In on Hf's site near the interface of amorphous HfO2 on amorphous InGa3Zn2O8 (5.7 Å into the amorphous HfO2 from interface 2, at a site bonded to 7 O) was studied in HSE06 (remark: one site in one model; a metastable level; the glass itself may hold the carrier; includes a wider rearrangement of the stack; this method missed its lab check; includes rebonding), where its vertical level above valence band of amorphous InGa3Zn2O8 (charge 0 to -1) equals 2.65 eV, its relaxation energy after the vertical transition (charge 0 to -1) equals 2.25 eV and its mass-weighted displacement ΔQ between the charge states (0/-1) equals 13.3 amu^½ Å. interstitial Ag near the a-Al2O3/a-InGa3Zn2O8 interface (1.5 Å into the amorphous InGa3Zn2O8 from interface 2, bonded to 4 O at charge +3, bonded to 3 O + 1 Zn at charge +1) was studied in HSE06 (remark: one site in one model; the glass itself may hold the carrier; includes a wider rearrangement of the stack; the defect moves or rebonds away from this site; not converged with the cell's size; includes rebonding), where its vertical level above valence band of amorphous InGa3Zn2O8 (charge +2 to +1) equals 2.71 eV, its relaxation energy after the vertical transition (charge +2 to +1) equals 1.90 eV and its mass-weighted displacement ΔQ between the charge states (+2/+1) equals 8.6 amu^½ Å.